Simulation summary

amorphous multicomponent oxide with In, Ga and Zn cations in a mole ratio of 4:2:3, O vacancy holding one H (charge 0; as H on metal; the missing O was bonded to 1 In, 1 Ga and 2 Zn; nearest metals Zn at 1.8 Å, Ga at 1.9 Å, Zn at 2.1 Å, In at 2.6 Å and Zn at 3.3 Å) by r²SCAN (remark: not checked against measurements; a learned potential made the glass; it may ionize in a larger cell; this form is never the stable one in HSE06) => standard deviation of the whole ESR pattern from In, Ga and H hyperfine splittings 103.0 mT, standard deviation of the whole ESR pattern from In, Ga and H hyperfine splittings (without the nucleus that adds most) 47.2 mT, participation ratio of the spin (as a share of a cell of about 170 atoms) 0.049
antipolar orthorhombic (Pbca) Hf0.5Zr0.5O2 with Mg on 6.25% of the cation sites and Nb on 12.5% of the cation sites, stress-free, one quasi-random Hf13Zr13Nb4Mg2O64 cell by LDA (remark: not checked against measurements) => energy relative to the polar Pca21 phase -11.7 meV per formula unit
hydroxylated bixbyite In2O3(111), with 3.4 bridging OH per nm², reaction O-H* + O-GaEt2* → (O)2GaEt* + C2H6 (later ligand exchange; following O-H* + GaEt3 → O-GaEt2* + C2H6; the grafted Ga is bonded to one O and one OH of the surface), 1.78 nm² cell by RPBE//r2SCAN+rVV10 (remark: not checked against measurements) => reaction energy (to the separated products) -0.07 eV, reaction energy (to the separated products, at the best site found) -0.42 eV, reaction energy (to the adsorbed products, before desorption) 0.09 eV, desorption energy of the gaseous product -0.16 eV
amorphous In-Zn oxide (In:Zn = 1:2), Zn atom (bonded to 4 O; 2.11 Å from the defect) at an O vacancy (charge 0; the missing O was bonded to 2 In and 2 Zn; nearest metals Zn at 2.1 Å, Zn at 2.2 Å, In at 2.3 Å, In at 2.6 Å and Zn at 3.3 Å) by LAK on r2SCAN geometries (remark: such values missed their lab check; a learned potential made the glass; the sign means little, as η is near 1) => quadrupole coupling C_Q of ⁶⁷Zn -24.1 MHz
SiH2CH3 adsorbed on Si-terminated Mo3Si(110) with 8.9 × 10¹⁴ atoms/cm² of predeposited Si, slab area 1.35 × 10⁻¹⁴ cm² per cell by rev-vdW-DF2 => shortest bond from adsorbate Si to surface Si 2.35 Å, C-H bond length within the adsorbate 1.10 Å, C-Si bond length within the adsorbate 1.88 Å, Si-H bond length within the adsorbate 1.50 Å
AlSb, Au at the Al position by r2SCAN+rVV10 with HSE06 band edges => highest stable charge 0.00 e, lowest stable charge -2 e
amorphous multicomponent oxide with In, Ga and Zn cations in a mole ratio of 3:1:2, Ga atom (neighbours O at 1.82, 1.87, 1.88, 1.93 and 2.21 Å; nearest metal Ga at 2.97 Å; 2.5 Å from the defect) at interstitial H (charge +1; as a hydroxyl; nearest metals In at 2.5 Å, Ga at 2.5 Å, In at 2.6 Å, In at 2.7 Å and Zn at 2.8 Å) by LAK ΔSCF on r2SCAN geometries (remark: not checked against measurements; a learned potential made the glass; without the cell's charged background, about 0.2 eV higher per unit of positive charge) => core-level Ga 2p binding-energy shift (relative to its element's mean in the defect-free film) -0.19 eV
amorphous In-Ga oxide (In:Ga = 1:2), O atom (bonded to 2 In and 2 Ga at 1.87 to 2.34 Å), defect-free, quenched sample 5 by HSE06 on r2SCAN geometries (remark: such values missed their lab check; a learned potential made the glass) => quadrupole coupling C_Q of ¹⁷O -2.79 MHz